In0.125Al0.6875Ga0.1875As/Al0.6875In0.3125P, (110) orientation, at the in-plane lattice constant of Al0.6875In0.3125P was studied in HSE06 + SOC, where its CBO (Al0.6875In0.3125P − In0.125Al0.6875Ga0.1875As) equals -0.073 eV, its VBO (In0.125Al0.6875Ga0.1875As − Al0.6875In0.3125P) equals 0.635 eV, its calculated bandgap of In₀.₁₂₅Al₀.₆₈₇₅Ga₀.₁₈₇₅As equals 1.633 eV and its calculated bandgap of Al0.6875In0.3125P equals 2.196 eV.